Compound & Space group & Functional & Result \\
\hline
Ba4YMo3O12 & Immm, #71 & r²SCAN+U & gap slope with pressure -17.4 meV/GPa; calculated gap slope with log volume 2.74 eV; log moment slope with log volume 0.43; hydrostatic bulk modulus 157 GPa \\
Sr3Co2WO9 & C2/m, #12 & r²SCAN+U & energy of formation -2.40 eV/atom \\
NaCaMnBr6 & P312 & r²SCAN+U+rVV10 & magnetisation 0.18 T; spin polarisation at Fermi level 100 % \\
plutonium diboride & P6/mmm, #191 & r2SCAN & interband ε2 (0.5 eV) 66; interband ε2 (0.75 eV) 46; interband ε2 (1 eV) 37; interband ε2 (1.25 eV) 28; interband ε2 (1.5 eV) 28; interband ε2 (2 eV) 21 \\
BaZnIn2Sn & I4mm & r2SCAN & mean Bader charge (Ba) 1.25 e; mean Bader charge (Zn) -0.27 e; mean Bader charge (In) -0.13 e; mean Bader charge (Sn) -0.72 e \\
Ti5Ru4Zn & P4/mmm, #123 & r2SCAN & interband ε2 (3 eV) 25; interband ε2 (5 eV) 13 \\
LaY2Ir & Pnma & r2SCAN & energy of formation -0.57 eV/atom \\
ZnCrF6 & R-3, #148 & r²SCAN+U & mean electron mass 15.00 m_e \\
RbYAuTe3 & Cmcm & r²SCAN+rVV10 & field gradient Vzz (Rb) 1.24 ×10²¹ V/m²; field gradient's asymmetry (Rb) 0.60; quadrupole coupling size (Rb) 4.00 MHz; highest NQR line (Rb) 2.11 MHz; field gradient Vzz (Y) -3.51 ×10²¹ V/m²; field gradient's asymmetry (Y) 0.81 \\
SrRh2Sb2 & I4/mmm & r2SCAN & nearest neighbours (Rh–Sb) 2.60 Å; nearest neighbours (Sr–Sb) 3.52 Å \\
LiBiHfS4 & Imma, #74 & r2SCAN & elastic constant (C11) 98.7 GPa; elastic constant (C12) 23.3 GPa; elastic constant (C13) 31.2 GPa; elastic constant (C22) 66.8 GPa; elastic constant (C23) 39.6 GPa; elastic constant (C33) 79.6 GPa \\
Ra2CuSi2O7 & P-421m, #113 & HSE06 & calculated least direct gap 3.88 eV; calculated band gap with spin-orbit coupling 3.83 eV \\